Computed values

When the Hf(HCl)(NH)Cl adsorbate on the Hf/N-terminated HfN(100) facet is calculated with optB88-vdW//rev-vdW-DF2 (remark: the same calculation in rev-vdW-DF2 missed its lab check), the energy of formation from Hf(s), HCl(g), NH3(g) and H2(g) is -4.03 eV. We ran RPBE//rev-vdW-DF2 on HCO adsorbed on Ru(10-15) precovered with 2.4 Me-amd per nm² (1.69 nm² cell, Me-amd: N,N'-dimethylacetamidinate) (remark: the same calculation in rev-vdW-DF2 missed its lab check on clean surfaces; an adsorbed state may be short-lived) and found that its formation energy w.r.t. CH4(g) + H2O(g) + H2(g) is 2.23 eV.